Calculated properties

formula	symmetry	case	functional	remark	result
gas-phase dissociative electron attachment e⁻ + SeCl(OMe) → Se(OMe)⁻ + Cl	-	-	r²SCAN-D4//ωB97X-D3(BJ)	not checked against measurements	thermochemical threshold energy at 0 K 0.93 eV
Zr2TlC	P63/mmc	r2SCAN structure	LAK	-	ballistic conductance per area (across the (0001) plane) 0.148 ×10¹⁵ S/m²; ballistic conductance per area (across the (10-10) plane) 0.420 ×10¹⁵ S/m²; ballistic conductance per area (across the (11-20) plane) 0.404 ×10¹⁵ S/m²; ballistic conductance per area (across the (10-11) plane) 0.414 ×10¹⁵ S/m²
near-interface hydrogen interstitial in HfO₂/SiO₂/strained Si₀.₇₅Ge₀.₂₅(001) (lattice-matched in plane to Si)	-	Si₀.₇₅Ge₀.₂₅ side of interface 4 with SiO₂ (lower Si₀.₇₅Ge₀.₂₅(001) face), distance 6.6 Å, bonded neighbors 2 Si for charge +1 and 1 Si for charge -1	HSE06	one site in one model	net spin moment (charge state -1) 0.00 μB; length of the H atom's shortest bond, to Si (charge state -1) 1.625 Å; intrinsic atomic orbital (IAO) charge of the H atom (charge state -1) -0.22 e
*CF₃C(O)O → *CF₂C(O)O + *F over Ru(0001)	-	-	optB88-vdW//rev-vdW-DF2	the same calculation in rev-vdW-DF2 missed its lab check	activation barrier from the adsorbed reactant 0.97 eV
the gas-phase dissociation (CF3)2CHOH → (CF3)2COH + H	-	parent molecule: hexafluoroisopropanol	B2GP-PLYP-D3(BJ)//ωB97X-D3(BJ)	not checked against measurements	bond dissociation energy at 0 K 3.99 eV
polar o-HfO₂ with 3.12% of the cations replaced by Be and 1.56% of the O sites left vacant as compensation	-	(111) film, 0% biaxial strain, one Hf₃₁BeO₆₃ SQS	r²SCAN+rVV10	not checked against measurements	lattice constant a 5.238 Å; lattice constant b 5.030 Å; lattice constant c 5.025 Å
gaseous TaO(NH2)2	-	name: diamidooxotantalum	B2GP-PLYP-D3(BJ)//ωB97X-D3(BJ)	not checked against measurements	vertical ionization energy 7.48 eV; adiabatic ionization energy 7.00 eV; vertical electron affinity 0.74 eV; adiabatic electron affinity 0.82 eV; anion vertical detachment energy 0.83 eV
2-atom Ru cluster on hydroxylated α-Al₂O₃(0001), with 15.3 bridging OH per nm²	-	energetically preferred flat adsorption geometry	r²SCAN+rVV10	-	shortest Ru-Ru distance within the cluster 2.12 Å; shortest distance to a surface O atom 2.20 Å; net Bader charge on the cluster -0.01 e; net Hirshfeld spin moment on the cluster 3.9 μB; adhesion energy against the free cluster frozen in this shape (positive if bound) 1.50 eV
gas-phase reaction Sn(dmae)2 → Sn(dmae) + dmae	-	dmae: 2-dimethylaminoethoxo	a collision-limit estimate on PBE0-D3(BJ)	not checked against measurements	log10 of an upper bound on the high-pressure rate constant in s⁻¹ (200 °C) -18.4; log10 of an upper bound on the high-pressure rate constant in s⁻¹ (300 °C) -11.4; log10 of an upper bound on the high-pressure rate constant in s⁻¹ (400 °C) -6.5
amorphous organosilica (SiCOH) with a quarter of its siloxane linkages replaced by Si-CH₂-Si (represented by Si₃₂C₁₆O₄₈H₃₂)	-	reaction Si-O + H2O → Si-OH + H-O of one molecule with one Si-O bond, one scissile bond of 1.63 Å selected for a low-lying transition state, with 4 O around the target Si and 2 Si around the leaving O, whose other bond is at 134° to it	PBE0-D3(BJ) on r²SCAN+rVV10 geometries	the glass is a bond-switching model	calculated gap of the cell at Γ (before the molecule comes) 7.13 eV; calculated gap of the cell at Γ (with the molecule beside it, before it reacts) 7.15 eV; calculated gap of the cell at Γ (at the transition state) 7.03 eV; calculated gap of the cell at Γ (in the product) 7.00 eV
reaction CO* → C* + O* on Ni/Si-terminated NiSi(010) (axes b < a < c)	-	-	r²SCAN+rVV10//rev-vdW-DF2	not checked against measurements	reaction energy (each species adsorbed separately) -1.22 eV
gaseous AlMeCl	-	name: chloro(methyl)aluminium	ωB97M-V//ωB97X-D3(BJ)	-	Al 3s share of the orbital emptied by vertical ionization 37 %; Al 3p share of the orbital emptied by vertical ionization 29 %; C 2p share of the orbital emptied by vertical ionization 12 %; Cl 3p share of the orbital emptied by vertical ionization 10 %; share of the orbital emptied by vertical ionization that lies outside the free atoms' occupied shells 7 %; root-mean-square radius of the orbital emptied by vertical ionization 1.9 Å
rutile SnO2	P42/mnm	Ni on Sn's site, neutral, 1e20 defects/cm³	HSE06 (partly with r²SCAN force constants) + T-matrix and Boltzmann transport	the same calculation in r2SCAN missed its lab check	mean phonon-defect scattering rate from the force-constant change alone (1.5 THz) 0.32 ns⁻¹; mean phonon-defect scattering rate from the force-constant change alone (2 THz) 1.1 ns⁻¹; mean phonon-defect scattering rate from the force-constant change alone (3 THz) 14 ns⁻¹; mean phonon-defect scattering rate from the force-constant change alone (4 THz) 50 ns⁻¹; mean phonon-defect scattering rate from the force-constant change alone (6 THz) 57 ns⁻¹; mean phonon-defect scattering rate from the force-constant change alone (8 THz) 80 ns⁻¹
amorphous oxide with a metal composition of In:Ga:Zn = 3:1:2	-	Zn atom (bonded to 4 O; 3.19 Å from the defect) at an O vacancy (charge +2; the missing O was bonded to 1 In and 2 Zn; nearest metals Zn at 2.2 Å, In at 2.6 Å, Zn at 2.9 Å, Zn at 3.2 Å and In at 3.2 Å)	HSE06 on r²SCAN geometries	such values missed their lab check; a learned potential made the glass	quadrupole coupling C_Q of ⁶⁷Zn 29.5 MHz
charge-compensated Sb-doped tetragonal Hf₀.₅Zr₀.₅O₂ (P42/nmc) with Sb on 12.5% of cation sites and vacancies on 3.12% of O sites	-	zero stress, one Hf₁₄Zr₁₄Sb₄O₆₂ special quasirandom structure (SQS)	r²SCAN+rVV10	not checked against measurements; the tetragonal cell is distorted, and is tetragonal only on average	mean optical permittivity 5.10
amorphous indium-zinc oxide (2:1 In:Zn)	-	O atom (bonded to 1 In and 2 Zn; 1.71 Å from the defect) at interstitial H (charge -1; as a hydroxyl; nearest metals In at 2.6 Å, Zn at 2.7 Å, In at 2.7 Å, In at 2.7 Å and Zn at 2.8 Å)	HSE06 on r²SCAN geometries	such values missed their lab check; a learned potential made the glass; it may ionize in a larger cell; metals trap two of the electrons, and in HSE06 such forms are almost never as stable as charge +1	quadrupole coupling C_Q of ¹⁷O 3.86 MHz
amorphous Si₃N₄ slab bearing 4.3 NH₂ and 4.3 NH per square nanometer of surface	-	etch step (*N)3SiF + HF(g) + NH3(g) → (*N)2SiF2 + *NH + NH3(g) (HF breaking the Si-N back bond, with NH3 as the proton's relay), at the Si atom initially bonded to one F (1.61 Å) and three N (1.74, 1.74, 1.75 Å), 1.74 Å bond cleaved, 1.16 nm² surface cell	transition-state theory on r²SCAN+rVV10	this method missed its lab check on barriers; a higher saddle may lie on the way; its edge-sharing tetrahedra may be unusually reactive; one patch of a glass that a learned potential made; one site of one small amorphous model; the surface is metastable, as it has a lower form	log10 of the rate constant of crossing the barrier in s⁻¹ (from the adsorbed state, 25 °C) -23.9; log10 of the rate constant of crossing the barrier in s⁻¹ (from the adsorbed state, 250 °C) -8.5; log10 of the rate constant of crossing the barrier in s⁻¹ (from the adsorbed state, 600 °C) -0.3
gaseous ReCl2	-	-	r²SCAN-D4//PBE0-D3(BJ)	-	energy of the quartet relative to the sextet 70.8 kJ/mol
bare W(110)	-	bis(cyclopentadienyl)dihydridomolybdenum adsorbed on a full inhibitor layer of (dimethylamino)trimethylsilane (bound by SiMe3(NMe2) → SiC5H14N* + ½ H2; 2.0 per nm²), 1.48 nm² cell	r²SCAN+rVV10	-	shortest distance from the molecule's Mo to an inhibitor's H 3.20 Å; height of the precursor's Mo above the undisturbed layer's top heavy atom 2.2 Å; net Bader charge of the adsorbed molecule 0.00 e
H2S adsorbed on bare zinc-blende ZnS(110)	-	associative (non-dissociative) adsorption at 0.82 nm⁻²	HSE06-D3//r²SCAN+rVV10	the same calculation in r2SCAN+rVV10 missed its lab check	adsorption energy (negative if bound) -0.91 eV
gas-phase reaction FeF(CO)₂⁻ → Fe(CO)₂ + F⁻	-	-	ωB97M-V//ωB97X-D3(BJ)	not checked against measurements; the double hybrid and the other functionals disagree; unsure, as CCSD(T) disagrees; spin-contaminated	dissociation energy at 0 K 3.41 eV
the gas-phase reaction ZrF4(NHMe2) → ZrF4 + HNMe2	-	-	ωB97M-V//PBE0-D3(BJ)	not checked against measurements	bond dissociation enthalpy at 298 K 109.5 kJ/mol; Gibbs energy of reaction at 298 K and 1 bar 64 kJ/mol; Gibbs energy of reaction at 500 K and 1 bar 31 kJ/mol; Gibbs energy of reaction at 700 K and 1 bar -1 kJ/mol
Mo(110), with half a layer of O in threefold hollows (2×1)	-	N atom (bonded to 5 Mo of the surface) of reacted NF3 (split into N (on Mo) and 3 × F (on Mo)), coverage 0.89 per nm²	PBEsol ΔSCF on r²SCAN+rVV10 geometries	its lab check passed, but had no case like this; other products may be lower	core-level N 1s binding energy (from the Fermi level, calibrated to one measured line) 397.64 eV
(111)-oriented TiN with O on every N site of the next growth layer and H attached to one of every three such O atoms	-	adsorbed product of the step O-H* + SiMe3(NMe2) → O-SiMe3* + HNMe2, areal coverage of 1.08 per square nanometer	r²SCAN on r²SCAN+rVV10 geometries	an idealized termination; the product may have lower forms	work function with the adsorbate 3.64 eV
CH₃CH₂C(ads) → CH₃CHC(ads) + H(ads) on hexagonal MoSi₂(101̄1) (Si termination)	-	-	harmonic transition-state theory on optB88-vdW//rev-vdW-DF2	the same calculation in rev-vdW-DF2 missed its lab check on barriers	log10 of the forward rate constant in s⁻¹ (200 °C) 10.2; log10 of the forward rate constant in s⁻¹ (300 °C) 10.6; log10 of the forward rate constant in s⁻¹ (400 °C) 10.9; log10 of the backward rate constant in s⁻¹ (300 °C, per site at unit coverages) 8.2
the gas-phase dissociative electron attachment e⁻ + HOCH2CH2OH → CH2CH2OH + OH⁻	-	parent molecule: ethylene glycol	PBE0-D3(BJ)//ωB97X-D3(BJ)	not checked against measurements	thermochemical threshold energy at 0 K 2.34 eV
zinc-blende Si₀.₅Ge₀.₅	F4̄3m	oxygen-boron pair (Oᵢ–B_Ge), an ordered alloy, charge -1, atom: Si with 1 B at 2.09 Å and 3 Ge at 2.39 to 2.44 Å, 2.1 Å from the defect	PBEsol ΔSCF on r²SCAN geometries	such values missed their lab check; one k-point can split like atoms by about 0.3 eV; the frozen core may make Si's shifts 10 to 20% too large	core-level Si 2p binding-energy shift (relative to the perfect crystal) -0.50 eV
the reaction CH2CCHCCH2* → CH2CCH* + CH2C* on Al/Sc-terminated Al3Sc(111)	-	-	harmonic transition-state theory on rev-vdW-DF2	this method missed its lab check on barriers	log10 of the forward rate constant in s⁻¹ (200 °C) 2.6; log10 of the forward rate constant in s⁻¹ (300 °C) 4.6; log10 of the forward rate constant in s⁻¹ (400 °C) 6.0; log10 of the backward rate constant in s⁻¹ (300 °C, per site at unit coverages) 5.2
NiAl (nickel monoaluminide)	Pm3̄m	copper replacing nickel	r2SCAN	-	relaxation volume (216-site supercell) 2.0 Å³; distance from the defect atom to the nearest Al atom 2.51 Å; Bader charge of the Cu defect atom -1.46 e
gaseous SnFBr	-	name: bromofluorotin	binary-encounter-Bethe (BEB) theory on Hartree-Fock orbitals with an ωB97M-V threshold	not checked against measurements	total electron-impact ionization cross section at 100 eV 8.04 Å²; total electron-impact ionization cross section at 200 eV 6.24 Å²; total electron-impact ionization cross section at 500 eV 3.62 Å²; total electron-impact ionization cross section at 1000 eV 2.18 Å²
dissociative electron attachment to gas-phase Sn(SiCl₃)Cl₃ yielding Sn(SiCl₃)Cl₂⁻ + Cl	-	-	r²SCAN-D4//ωB97X-D3(BJ)	not checked against measurements	thermochemical threshold energy at 0 K -0.19 eV
amorphous In-Ga-Zn oxide (In:Ga:Zn = 1:3:6)	-	O atom (neighbours Zn at 1.90 Å (which has 5 O), Zn at 1.91 Å (4 O), Zn at 1.97 Å (4 O), Zn at 2.02 Å (4 O)), defect-free, quenched sample 4, rearranged to a lower form, 1 eV broadening, energy scale calibrated to ZnO's measured peak	r²SCAN with a full core hole	not checked against measurements; a learned potential made the glass	peak cross-section of the O K-edge absorption (1st of 3 peaks) 1.07 Mb; peak cross-section of the O K-edge absorption (2nd of 3 peaks) 1.13 Mb; peak cross-section of the O K-edge absorption (3rd of 3 peaks) 0.48 Mb